{"compound": "amorphous HfO2 with 6.7 OH per nm²", "system": "reaction O-H* + HfCp(NMe2)3 → O-Hf(C5H5)(NMe2)2* + HNMe2 (HfCp(NMe2)3 = (cyclopentadienyl)tris(dimethylamido)hafnium) at a full inhibitor layer of trimethoxy(phenyl)silane (bound by SiPh(OMe)3 + H* → SiC8H11O2* + CH4O; 2.5 per nm²), less one molecule per cell,, 1.19 nm² cell", "method": "r²SCAN+rVV10", "remark": "not checked against measurements; a surface atom is drawn up, over an unknown barrier; one patch of a glass that a learned potential made; the reference layer relaxed to a lower form", "reaction energy (from the separated reactants to the adsorbed products) [eV]": -0.77, "reaction energy (from the separated reactants to the separated products) [eV]": -0.45}
{"compound": "pristine (100) surface of TiN", "system": "reaction [C6H6N]* + Ru(chd)(CO)3 → [C6H6N]Ru(chd)(CO)2* + CO (Ru(chd)(CO)3 = tricarbonyl(1,3-cyclohexadiene)ruthenium) at a full inhibitor layer of aniline (bound by aniline → C6H6N* + ½ H2; 4.5 per nm²), 1.78 nm² supercell", "method": "rev-vdW-DF2//r²SCAN+rVV10", "remark": "not checked against measurements; from a constrained structure, not a true saddle", "transition-state energy (relative to the separated reactants) [eV]": 4.66, "activation barrier (from the adsorbed state) [eV]": 5.08}
{"compound": "clean Ru(0001) surface", "system": "reaction Ru(tmm)(CO)3 → Ru(tmm)(CO)3* (between the inhibitors; Ru(tmm)(CO)3 = tricarbonyl(trimethylenemethane)ruthenium) at a full inhibitor layer of (tert-butyl)(dimethylamino)dimethylsilane (bound by SiMe2(tBu)(NMe2) → SiC8H20N* + ½ H2; 1.9 per nm²), cell footprint 1.57 nm², gas pressure set to 10 Pa", "method": "transition-state theory on optB88-vdW//r²SCAN+rVV10", "remark": "not checked against measurements; from a constrained structure, not a true saddle; the inhibitors move aside, over an unknown barrier; the top may be a constrained point on the way into the layer; with estimated vibrations", "log10 of the net rate per site in s⁻¹, ignoring competing reactions (150 °C)": -9.8, "log10 of the net rate per site in s⁻¹, ignoring competing reactions (250 °C)": -8.2, "log10 of the net rate per site in s⁻¹, ignoring competing reactions (350 °C)": -7.1}
{"compound": "a-SiO₂ with a surface OH coverage of 4.1 per nm²", "system": "reaction O-H* + Mn(EtCp)2 → O-Mn(EtCp)* + EtCpH (Mn(EtCp)2 = bis(ethylcyclopentadienyl)manganese), 1.45 nm² supercell", "method": "r²SCAN+rVV10", "remark": "one patch of a glass that a learned potential made; the slab has a lower form", "length of the new Mn-O bond in the product [Å]": 1.90}